Calculated properties

According to r2SCAN meta-GGA, the (112) Tl<sub>2</sub>Ag<sub>2</sub>GeTe<sub>4</sub> surface [Ibam, orthorhombic] has a γ<sub>surf</sub> of 0.2 J m⁻².
According to r2SCAN meta-GGA, the (041) surface of Mn3Ru [Cmcm] has a γ<sub>surf</sub> of 2.0 J m⁻².
According to r2SCAN meta-GGA, the (31-1) Nb<sub>5</sub>In surface [C2/m, monoclinic] has a γ<sub>surf</sub> of 2.1 J m⁻².
According to r2SCAN meta-GGA, the (110) surface of Ta4Nb4Ru [C2/m] has a γ<sub>surf</sub> of 2.8 J m⁻².
At the r2SCAN+U level, the (001) surface of Na2MnCr2O6 [Cmcm] (remark: may be polar) shows a γ<sub>surf</sub> of 1.8 J m⁻².
At the r2SCAN+rVV10 level, the (221) surface of Ta6ReAu [Pm-3] shows a γ<sub>surf</sub> of 3.3 J m⁻².
According to r2SCAN+rVV10, the (201) surface of LaPdSb2 [P4/nmm] has a γ<sub>surf</sub> of 1.0 J m⁻².
At the r2SCAN+rVV10 level, the (111) rock-salt SnAs surface [Fm-3m, cubic] shows a γ<sub>surf</sub> of 0.5 J m⁻².
At the r2SCAN+rVV10 level, the (010) Ba<sub>3</sub>SiS<sub>5</sub> surface [Pnma, orthorhombic] shows a γ<sub>surf</sub> of 0.6 J m⁻².
At the r2SCAN+rVV10 level, the (011) C<sub>6</sub>H<sub>18</sub>B<sub>10</sub>O<sub>2</sub> surface [P-1, triclinic] shows a γ<sub>surf</sub> of 0.1 J m⁻².
According to r2SCAN meta-GGA, the (21-31) ScAgIn surface [P-62m, hexagonal] has a γ<sub>surf</sub> of 1.2 J m⁻².
At the r2SCAN meta-GGA level, the (01-12) Mg<sub>2</sub>RhCu<sub>3</sub> surface [R-3m, rhombohedral] shows a γ<sub>surf</sub> of 1.5 J m⁻².